Calculated properties

With r2SCAN, we obtain for Bi1 Co3 Ge2 Ta1 Ti1 V1 [Cm] a net magnetic moment μ of 0.00 μB per atom. Calculations on Au2Al3O6 [P-62m] with r2SCAN yield a net magnetic moment μ of 0.02 μB per atom. With r²SCAN+D4, we obtain for Bi2 Cl4 S1 [Ima2] a net magnetic moment μ of 0.00 μB per atom. With r²SCANh, we obtain for K2 S5 Ti2 [C2/c] a net magnetic moment μ of 0.00 μB per atom.